Calculated properties

HSE06 run on O vacancy with added Cl near the amorphous Al2O3/amorphous InGaZnO4 interface, a-InGaZnO4 side of interface 2, d = 0.7 Å (remark: one site in one model) finished: net spin moment (charge state +1) = 0.00 μB, length of the Cl atom's shortest bond, to Al (charge state +1) = 2.192 Å, intrinsic atomic orbital (IAO) charge of the Cl atom (charge state +1) = -0.17 e
r2SCAN + Boltzmann transport with a constant mean free path run on Cu2LaSi2 (I4/mmm, tetragonal), r2SCAN-relaxed structure (remark: this method missed its lab check) finished: ordinary weak-field Hall coefficient at 295 K (negative if electron-like) (field along a) = 4.12 ×10⁻¹⁰ m³/C, ordinary weak-field Hall coefficient at 295 K (negative if electron-like) (field along c) = 1.90 ×10⁻¹⁰ m³/C, ordinary weak-field Hall coefficient at 295 K (negative if electron-like) (averaged over directions) = 3.38 ×10⁻¹⁰ m³/C